Formula & System & Method & Remark & E(+2/+1) − E$_{V}$, with E$_{V}$ of amorphous In$_{2}$O$_{3}$ [eV] & E(+2/0) − E$_{V}$, with E$_{V}$ of amorphous In$_{2}$O$_{3}$ [eV] \\
\hline
O vacancy decorated with 2 H atoms near the amorphous HfO$_{2}$/amorphous In$_{2}$O$_{3}$ interface & 5.4 Å into the amorphous HfO2 from interface 1 & hybrid DFT (HSE06) & one site in one model; one charge is only metastable; this method missed its lab check & 4.75 & 3.07 \\